Simulation summary

In on Si's site near the interface of pseudomorphic Si0.75Ge0.25 on Si(001), 2.0 Å into Si from interface 1, 4-fold Si-coordinated site; HSE06 (remark: one site in one model; one charge is only metastable; this method missed its lab check); trap energy E_T − E_v in Si0.75Ge0.25 band-edge reference, vertical transition 0 → -1: -0.03 eV; energy gained by relaxing the defect in charge state -1 from the geometry of charge state 0: 0.05 eV; configuration-coordinate difference ΔQ between the 0 and -1 charge states: 1.2 amu^½ Å
In-Zn-O in the amorphous phase (In:Zn at. ratio 1:2), In atom (bonded to 5 O and 1 H; to 5 O without the defect; 1.96 Å from the defect) at interstitial H (charge -1; as H on metal; nearest metals Zn at 1.8 Å, In at 2.0 Å, Zn at 2.8 Å, Zn at 3.0 Å and In at 3.0 Å); r2SCAN (remark: not checked against measurements; a learned potential made the glass; usually not the lowest form at this charge; without the cell's charged background, about 0.2 eV higher per unit of positive charge; with the core hole its sign may differ); In 1s binding energy shift without final-state effects, relative to the In average in the defect-free film: -0.12 eV; initial-state chemical shift of the In 1s XPS binding energy from the same atom's defect-free value: -0.37 eV
interstitial H in amorphous In-Ga-Mg oxide (In:Ga:Mg = 1:1:1), Fermi level at the conduction band minimum, against ½H2; HISS (remark: a learned potential made the glass; not checked against measurements); standard deviation over samples of the formation energy at the most stable site, charge +1: 0.29 eV; between-sample standard deviation of the formation energy at the energetically most favorable site for charge -1, with the -1 state restricted to the hydride: 0.13 eV
wurtzite AlN (space group P63mc), Cr on Al's site, charge -1, spin 2, about C3v symmetry, nucleus: Al with 4 N at 1.83 to 1.91 Å, 3.12 Å from the atom with the most spin, mean of 6 alike; r2SCAN on HSE06 geometries; e²qQ/h of ²⁷Al: -4.85 MHz; ∫(ρ↑ − ρ↓) dV over the atom's Voronoi cell: 0.021 electrons